NH₃ on clean β-Mo₂N(001), 0.69 intact molecules per nm² by rev-vdW-DF2 (remark: the surface is metastable, as it has a lower form) => shortest bond from adsorbate N to surface Mo 2.27 Å
(3-aminopropyl)triethoxysilane adsorbed on Mo(110), with half a layer of O in threefold hollows (2×1), 0.55 intact molecules per nm² by r2SCAN+rVV10 => shortest bond from adsorbate N to surface Mo 2.29 Å, largest change in C-N bond length on adsorption 0.026 Å, largest change in N-H bond length on adsorption 0.016 Å, largest change in C–C bond distance upon adsorption 0.012 Å